Simulation summary

| formula | case | method | remark | E_seg at the most stable site vs. the same site type in bulk NiAl (negative if bound) [eV] |
|---|---|---|---|---|
| Zn on the Ni site at the Σ3 (111)[11̄0] symmetric tilt grain boundary of CsCl-type NiAl | solute concentration per unit boundary area: 1.76 nm⁻² | r2SCAN meta-GGA | not checked against measurements | -0.52 |